Computed values

compound & space group & system & theory & remark & result \\
\hline
polar Pca2₁ phase of ZrO$_{2}$ with 6.25 cat.% Ca and 6.25 cat.% Mo & - & zero external stress, single Zr$_{28}$Ca$_{2}$Mo$_{2}$O$_{64}$ SQS cell, concerted ferroelectric switching by O migration across the cation layers via Pbcm & HSE06 on r²SCAN+rVV10 geometries & not checked against measurements & ΔE$_{sw}$ (switching barrier) 144.2 meV per formula unit \\
Si(100)-2×1 fully covered by Cl-Si-Si-Cl dimers & - & recoil ejection of SiCl from the surface, whole-group recoil of SiCl (3 Si-Si bonds to the surface, Si depth 1.94 Å below the highest atom), polar angle 50° from the outward normal, random unblocked azimuth, 1.18 nm² cell, 0 K & HSE06 on r²SCAN geometries & the same calculation in r2SCAN missed its lab check on differences between elements' cohesive energies & energy required to fully detach neutral SiCl without re-optimisation of either fragment 6.27 eV \\
initially clean Ag(100) after adsorption of 12.0 F atoms per nm² & - & reaction 1/2 F2(g) → F(surface), simulation cell with a 1.33 nm² cross-section parallel to the surface & r²SCAN+rVV10 & this method missed its lab check; a rebuilt layer, which a real surface needn't reach & ΔE$_{r}$ averaged over coverage from 0 to this value -2.72 eV; mean ΔE$_{rxn}$ from 9.0 nm⁻² up to this coverage -2.34 eV \\
zincite (zinc oxide) & - & sulfur–nitrogen complex (SO–NO), charge +2, spin 1/2, about C1 symmetry, nucleus: Zn with 3 O at 1.91 to 1.95 Å and 1 S at 2.38 Å, 3.3 Å from the atom with the most spin & PBEsol on HSE06 geometries & - & C$_{Q}$(⁶⁷Zn) 34.5 MHz; net unpaired spin inside the atomic Voronoi polyhedron 0.029 electrons \\
gaseous dimethylamine (HNMe2) & - & N atom (bonded to H and 2 C), in the isolated-molecule limit & CCSD(T) with a fixed core hole on r²SCAN+rVV10 geometries & - & N 1s binding energy shift relative to N bonded to 3 H in gas-phase NH$_{3}$ -0.67 eV \\
α-alumina & - & lanthanum–lanthanum complex (LaAl–LaAl), charge -1, spin 1/2, about C1 symmetry, nucleus: Al with 6 O at 1.81 to 1.99 Å, 3.86 Å from the atom with the most spin & PBEsol on HSE06 geometries & - & quadrupole coupling constant C$_{Q}$(²⁷Al) -4.78 MHz; net unpaired spin inside the atomic Voronoi polyhedron 0.011 electrons \\
CHCHCCHCHC* dissociation into CHCCHCHC* and CH* on Pt(111) & - & - & rev-vdW-DF2 & - & C–C distance at the transition state (breaking bond) 1.96 Å; magnitude of the TS imaginary frequency with the slab atoms held fixed 428 1/cm; net Bader charge of the adsorbate at the transition state -0.30 e; ZPE difference between transition state and initial state -0.08 eV \\
zinc-blende SiGe & - & tantalum-on-silicon substitution (TaSi), ordered alloy, q = -1, S = 1, approximately Td symmetry & HSE & - & total spin-up minus spin-down population of the Ge atoms 0.33 electrons; total spin-up minus spin-down population of the Si atoms 0.25 electrons; total spin-up minus spin-down population of the Ta atoms 1.41 electrons \\
indium arsenide & F$\bar{4}$3m & tensile axis ∥ [211], all other σ$_{ij}$ = 0 & r²SCAN & - & volumetric strain at a tensile strain of 1% 0.4 %; volumetric strain at a tensile strain of 2.5% 1.1 %; volumetric strain at a tensile strain of 5% 2.3 %; volumetric strain at a tensile strain of 7.5% 3.5 %; volumetric strain at a tensile strain of 10% 4.7 %; volumetric strain at a tensile strain of 12.5% 6.0 % \\
amorphous Ga-Zn-O with Ga:Zn = 1:1 & - & O atom (bonded to 1 Ga and 2 Zn; 3.06 Å from the defect) at interstitial H (charge -1; as H on metal; nearest metals Zn at 1.6 Å, Zn at 1.8 Å, Ga at 2.8 Å, Zn at 2.9 Å and Zn at 2.9 Å) & r²SCAN & such values missed their lab check; a learned potential made the glass; usually not the lowest form at this charge & NQCC C_Q for ¹⁷O 4.52 MHz; η$_{Q}$ 0.83 \\
adsorbed Co monomer on N-modified Ru(0001) (¼ ML N) & - & - & GGA-PBEsol & not checked against measurements; a lower route may have been missed; the added element's arrangement is assumed & lowest-barrier direction's hop activation energy 0.514 eV \\
reaction Ir(C2H4)2(acac)* + O* → Ir(C2H4)2* + CH3C(O)2CHC(CH3)O* on Ir(100) & - & acac: acetylacetonate & harmonic transition-state theory on r²SCAN+rVV10//rev-vdW-DF2 & the same calculation in rev-vdW-DF2 missed its lab check on barriers; a bond is so stretched that an adsorbate may be little more than its pieces; the path may rise further; only an estimate, as no saddle converged & log10 of the backward rate constant in site⁻¹ s⁻¹ at 300 °C and unit coverages -2.6 \\
cell of 16 CaO formula units in the NaCl structure with 4 Be substituting for Ca & - & single quasi-random supercell, zero stress & GGA-PBEsol & not checked against measurements & total energy referenced to 0.75 NaCl-type CaO plus 0.25 wurtzite-type BeO 286.3 meV per formula unit \\
bare tetragonal SrTiO3(001), TiO2-ended & - & ordered monolayer of the thiol C4H10S (R-SH → RS* + H*, R = butyl, H* on a surface anion), packing density 3.3 molecules/nm², 1 per supercell & BEEF-vdW on rev-vdW-DF2 geometries & not checked against measurements & ΔE$_{rxn}$ per molecule (vs uncoated surface + gas, negative if favourable) -1.03 eV \\
perfect crystal of L12 Al3Sc & - & stretched perpendicular to the (210) plane at 0 K, zero lateral and shear strain, smallest unit cell, which cannot slip, positive values tensile & GGA-PBEsol & - & normal stress at 18% strain 14.9 GPa; normal stress at 21% strain 15.6 GPa; normal stress at 24% strain 16.0 GPa; normal stress at 27% strain 16.3 GPa; normal stress at 30% strain 16.5 GPa; normal stress at 33% strain 16.6 GPa \\
anatase titanium dioxide & I4$_{1}$/amd & nitrogen-on-oxygen substitution (NO), spin magnetic moments of 1 and 2 μB in charge states +4 and +3, respectively, metastable in charge state +4 & HSE & it has rearranged away from the named sites; one charge is never the lowest (negative U); one vibration describes it poorly; such values missed their lab check & Huang–Rhys factor S for relaxation in charge state +4 from the geometry of charge state +3 27; accepting-mode phonon energy ħΩ for charge state +4, along the +4/+3 configuration coordinate 86 meV; accepting-mode phonon energy ħΩ for charge state +3, along the +4/+3 configuration coordinate 36 meV \\